Simulation summary

r²SCAN+rVV10 shifted to the HSE06 gap run on tetragonal ReTl2Br2Cl4 (I4/mmm) finished: threshold energy for direct absorption of 1 per micrometer = 2.92 eV, calculated absorption onset relative to the band gap = 0.23 eV, threshold energy for direct absorption of 10 per micrometer = 2.99 eV, α at 589 nm (direct transitions only) = 0.00 per μm, ideal solar conversion efficiency of a 0.5 micron thick PV cell without phonon-assisted absorption = 3.5 %
r2SCAN run on hexagonal Ga2Ni4ZrSc (P-6m2) finished: shear modulus = 57.9 GPa, Young's modulus E = 154 GPa, transverse contraction ratio = 0.33, mass density = 7.40 g/cm³, bulk modulus of elasticity = 147 GPa, universal anisotropy factor A_U = 0.08
r2SCAN run on hexagonal GaV4PN2 (P-6m2) finished: shear modulus = 114 GPa, Young's modulus E = 284 GPa, transverse contraction ratio = 0.25, mass density = 6.09 g/cm³, bulk modulus of elasticity = 187 GPa, universal anisotropy factor A_U = 0.20
r²SCAN+U run on rhombohedral PuIn2TlI6 (R3) finished: average volume per atom = 47.8 Å^3/atom